crystal	system	theory	remark	bond length d(Cl-Si) [angstrom]	distance from adsorbate Cl to the bonded surface Ga atom [angstrom]	height z (z = 0 at the top heavy atom of the adsorbate-free surface) [angstrom]
bare GaN(10-10)	Cl atom (in Cl2HSi; bonded to Si, and to Ga of the surface) of reacted SiHCl3 (split into Cl2HSi (on Ga and N) and Cl (on Ga)), coverage 1.01 per nm²	r2SCAN+rVV10	other products may be lower	2.17	2.42	2.1